TaMoS3Se (P3m1), As substituting for Se (next to 3 Ta), 1 in 6 by rVV10 → ΔE_sub 1.61 eV
β1-Ni3Si, ruthenium dopant on a nickel site (Ru_Ni), 1 of 24 replaced by MACE-MPA-0 (machine-learned potential) → ΔE_sub 0.82 eV
Sb2 Se2 Te1 (R3m), iodine dopant on a tellurium site (I_Te), 1 of 7 replaced by r2SCAN+D3(BJ) → ΔE_sub 0.14 eV
RuAl2 (Fddd), In substituting for Ru, 1 in 8 by optB86b-vdW (remark: doubtful: it includes the strain energy of another functional's geometry) → ΔE_sub 4.84 eV
chalcopyrite CuAlS2, lithium dopant on a copper site (Li_Cu), 1 of 10 replaced by r2SCAN meta-GGA → ΔE_sub -1.96 eV
Al4 W1 (Cm), sodium dopant on a tungsten site (Na_W) (11-fold site), 1 of 6 replaced by DFT (PBEsol) → ΔE_sub 2.50 eV
ε-FeSi-type NiSi, rhodium dopant on a nickel site (Rh_Ni), 1 of 16 replaced by OFR2 (remark: doubtful: it includes the strain energy of another functional's geometry) → ΔE_sub -0.73 eV
Co2 Cu1 Ge2 (P2/c), aluminum dopant on a cobalt site (Al_Co) (11-fold site), 1 of 12 replaced by MACE-MPA-0 (machine-learned potential) → ΔE_sub 0.27 eV
Cr2 N2 Ti1 W1 (P4mm), sulfur dopant on a nitrogen site (S_N) (next to 1 Cr, 1 Ti and 4 W), 1 of 8 replaced by MS0 (remark: doubtful: it includes the strain energy of another functional's geometry) → ΔE_sub 3.65 eV
Ni2In3 (P-3m1), Bi substituting for In (11-fold site), 1 in 18 by DFT (PBEsol) → ΔE_sub 0.76 eV
chalcopyrite AgAlS2, bismuth dopant on a silver site (Bi_Ag), 1 of 8 replaced by DFT (PBEsol) → ΔE_sub 2.09 eV
In2GaAsSb2 (I-4m2), Pb substituting for In, 1 in 10 by r2SCAN meta-GGA (remark: doubtful) → ΔE_sub 0.98 eV